compound, symmetry, theory, ρ_calc [g/cc], energy above the lowest-energy combination of other phases [meV atom⁻¹], E_coh per atom [eV atom⁻¹], density of states at the Fermi energy [per eV per atom]
monoclinic MgIn2Sn2, C2/m, DFT (r2SCAN), 6.42, 114, 2.57, 0.44